First-principles data

HSE06 predicts that the Ta_Zr–V_O center in monoclinic ZrO2 (space group #14) (charge 0, spin 1/2, on the O site with 4 Zr at a mean 2.21 Å, about C1 symmetry, nucleus: Zr with 6 O at 2.04 to 2.31 Å, 3.32 Å from the atom with the most spin) (remark: hardly checked against measurements for such a metal; the isotropic part lacks core polarization) has a b(⁹¹Zr) (axial hf coupling, A∥ = a + 2b) of 2.14 MHz. DD-PBE0 on HSE06 geometries gives the N_O–Si_Hf center in ordered Hf0.5Zr0.5O2 (space group #7) (polar orthorhombic phase, Hf and Zr in alternate (001) planes, charge 0, spin 1/2, on the O site with 2 Hf and 1 Zr at a mean 2.11 Å, about C1 symmetry, nucleus: Zr with 6 O at 2.11 to 2.31 Å and 1 N at 2.32 Å, 2.32 Å from the atom with the most spin) (remark: this charge is never the stable one; the isotropic part lacks core polarization) a b(⁹¹Zr) (axial hf coupling, A∥ = a + 2b) of 0.46 MHz.